First-principles data

* H2* dissociation to 2 H* on Mo(321) pre-covered with 10.8 O atoms/nm², 1.11 nm² surface supercell: optB88-vdW//rev-vdW-DF2 (remark: the same calculation in rev-vdW-DF2 missed its lab check on clean surfaces' barriers) reverse activation energy relative to the separately adsorbed products 1.30 eV, ETS relative to the gas-phase reactant -0.27 eV, TS energy shift, covered minus clean surface, gas-referenced 0.08 eV